DFT results

Ta2NbMo2C5 (I4/mmm), -2% biaxial strain in the (001) plane
functional: PET-OMat-S (machine-learned potential)
ΔE vs. the undeformed cell: 20.93 meV atom⁻¹
⟨σ_∥⟩ (tension positive): -16.23 GPa

MgCdSn2O6 (R3), +3.6% shear, axes [11-20] and [0001]
functional: PBE+D3(BJ)
ΔE vs. the undeformed cell: 2.387 meV atom⁻¹
stress in shear: 1.673 GPa

GaAl2N3 (Cm), (001) plane strained biaxially by +2.4%
functional: CHGNet 0.3.0 (machine-learned potential)
ΔE vs. the undeformed cell: 9.813 meV atom⁻¹
⟨σ_∥⟩ (tension positive): 5.777 GPa

SnO, sheet, +1% biaxial strain in its plane
functional: PBE
ΔE vs. the undeformed cell: 1.196 meV atom⁻¹
mean in-plane 2D stress (positive = tensile): 0.705 N/m

WZ aluminum arsenide, under uniaxial strain of -2.4% in the [11-20] direction
functional: PET-MAD-S 1.6 (machine-learned potential)
ΔE vs. the undeformed cell: 4.613 meV atom⁻¹
σ (uniaxial, tension positive): -2.742 GPa

CsRbPtI6 (F-43m), -2.4% biaxial strain in the (111) plane, other dimensions held
functional: CHGNet 0.3.0 (machine-learned potential)
ΔE vs. the undeformed cell: 3.325 meV atom⁻¹
⟨σ_∥⟩ (tension positive): -0.570 GPa

BST50 (I4mm), under uniaxial strain of +2% in the [100] direction
functional: PBEsol
ΔE vs. the undeformed cell: 3.970 meV atom⁻¹
σ (uniaxial, tension positive): 5.331 GPa

AgHgIn6 (P-6m2), (0001) plane strained biaxially by -0.5%
functional: PET-MAD-S 1.6 (machine-learned potential)
remark: doubtful: it relaxed to a cell whose proportions differ from the given one's by over 8%
ΔE vs. the undeformed cell: 0.138 meV atom⁻¹
⟨σ_∥⟩ (tension positive): -0.207 GPa